When rhombohedral CdCO3 (space group No. 167) (using the ZnCO3 cell parameters) is calculated with PBE, the min. optical phonon freq. at Γ (imag. as negative) is -116.2 1/cm, the average ε_∞ is 3.405, the static refractive index n(0) averaged over directions is 1.845 and the Δn (n_e − n_o) is -0.242. As measured, unstrained CdCO3 (calcite type, R-3c) has a refractive index of 1.828 (at 589 nm, in the basal plane).
We ran PBEsol on a two-dimensional crystal of GeI2 and found that its min. optical phonon freq. at Γ (imag. as negative) is 85.24 1/cm.
When InSb3Se2Te4 (space group Cm) is calculated with MACE-MPA-0+D3(BJ) (machine-learned potential), the min. optical phonon freq. at Γ (imag. as negative) is 40.56 1/cm.
When monoclinic Mg3CuO4 (space group No. 12) is calculated with MACE-MPA-0 (machine-learned potential), the min. optical phonon freq. at Γ (imag. as negative) is 134.8 1/cm.